compound & symmetry & case & theory & remark & result \\
\hline
(0001) D019 WIr$_3$ surface & - & 4.4 Å film & optB88-vdW & - & surface formation energy 2.8 J m-2 \\
(001) cubic MnGa$_{12}$ surface & Im$\bar{3}$, #204 & 7.5 Å film & HSE06 & - & spin polarization P close to the Fermi level -3.94 %; largest local magnetic moment (spin contribution) 3.852 μ_B \\
double perovskite Ba$_2$YOsO$_6$ & - & - & r²SCAN & not the ground state & net magnetization 0.3 Bohr magnetons per atom \\
trigonal VSn$_3$Se$_8$ & P$\bar{3}$m1, #164 & - & rev-vdW-DF2 & - & computed energy band gap 0.0 eV \\